Computed values

- Cr3Cu2AsS8 (R-3m, rhombohedral): r2SCAN meta-GGA mean Bader basin volume V_Bader of Cu 13.6 Å³, mean Bader basin volume V_Bader of Cr 9.5 Å³, mean Bader basin volume V_Bader of As 13.3 Å³, mean Bader basin volume V_Bader of S 21.8 Å³
- Mo2MgO7 (P21/c, monoclinic): r2SCAN meta-GGA mean Bader basin volume V_Bader of Mg 4.7 Å³, mean Bader basin volume V_Bader of Mo 11.2 Å³, mean Bader basin volume V_Bader of O 17.8 Å³
- CdCa4F10 (R-3m, rhombohedral): r2SCAN meta-GGA mean Bader basin volume V_Bader of Ca 11.3 Å³, mean Bader basin volume V_Bader of Cd 13.8 Å³, mean Bader basin volume V_Bader of F 14.1 Å³
- WMg3N4 (Pmn21, orthorhombic): r2SCAN meta-GGA mean Bader basin volume V_Bader of Mg 5.3 Å³, mean Bader basin volume V_Bader of W 11.8 Å³, mean Bader basin volume V_Bader of N 18.8 Å³
- C22H14Cl2F4N6O2Zn (C2, monoclinic): r²SCAN+rVV10 mean Bader basin volume V_Bader of Zn 12.0 Å³, mean Bader basin volume V_Bader of C 9.0 Å³, mean Bader basin volume V_Bader of O 18.5 Å³, mean Bader basin volume V_Bader of N 14.5 Å³, mean Bader basin volume V_Bader of H 5.6 Å³, mean Bader basin volume V_Bader of Cl 32.7 Å³
- RbBeI3 (C2/m): r²SCAN+rVV10 mean Bader basin volume V_Bader of Rb 30.9 Å³, mean Bader basin volume V_Bader of Be 2.6 Å³, mean Bader basin volume V_Bader of I 51.3 Å³
- C5H5CuN3O5 (Pnma, orthorhombic): r²SCAN+rVV10 mean Bader basin volume V_Bader of Cu 9.9 Å³, mean Bader basin volume V_Bader of C 8.9 Å³, mean Bader basin volume V_Bader of O 15.4 Å³, mean Bader basin volume V_Bader of N 10.3 Å³, mean Bader basin volume V_Bader of H 5.1 Å³
- Sr2ZnPtO6 (C2/m): r2SCAN meta-GGA mean Bader basin volume V_Bader of Sr 15.8 Å³, mean Bader basin volume V_Bader of Zn 8.0 Å³, mean Bader basin volume V_Bader of Pt 10.9 Å³, mean Bader basin volume V_Bader of O 12.3 Å³
- HfCoZnAl (F-43m): r2SCAN meta-GGA mean Bader basin volume V_Bader of Hf 13.8 Å³, mean Bader basin volume V_Bader of Co 18.5 Å³, mean Bader basin volume V_Bader of Zn 16.4 Å³, mean Bader basin volume V_Bader of Al 9.8 Å³
- Ir4Co3Fe2 (C2/m, monoclinic): r2SCAN meta-GGA mean Bader basin volume V_Bader of Fe 10.5 Å³, mean Bader basin volume V_Bader of Co 10.4 Å³, mean Bader basin volume V_Bader of Ir 15.8 Å³
- CuPt4Pd2 (C2/m, monoclinic): r2SCAN meta-GGA mean Bader basin volume V_Bader of Pd 14.2 Å³, mean Bader basin volume V_Bader of Pt 15.9 Å³, mean Bader basin volume V_Bader of Cu 10.6 Å³
- Ga3ZnBa2 (Cm, monoclinic): r2SCAN meta-GGA mean Bader basin volume V_Bader of Ba 27.4 Å³, mean Bader basin volume V_Bader of Zn 22.6 Å³, mean Bader basin volume V_Bader of Ga 25.8 Å³
- RuV2B2 (P4/mbm, tetragonal): r2SCAN meta-GGA mean Bader basin volume V_Bader of V 8.3 Å³, mean Bader basin volume V_Bader of Ru 15.0 Å³, mean Bader basin volume V_Bader of B 9.0 Å³
- Ba3Au2Zn3 (Cmcm): r2SCAN meta-GGA mean Bader basin volume V_Bader of Ba 30.3 Å³, mean Bader basin volume V_Bader of Au 33.8 Å³, mean Bader basin volume V_Bader of Zn 27.0 Å³
- AlPd6Y12 (Im-3, cubic): r2SCAN meta-GGA mean Bader basin volume V_Bader of Y 20.9 Å³, mean Bader basin volume V_Bader of Pd 31.3 Å³, mean Bader basin volume V_Bader of Al 46.6 Å³
- In2RhGd (Cmcm, orthorhombic): r2SCAN meta-GGA mean Bader basin volume V_Bader of Gd 19.0 Å³, mean Bader basin volume V_Bader of Rh 23.0 Å³, mean Bader basin volume V_Bader of In 22.8 Å³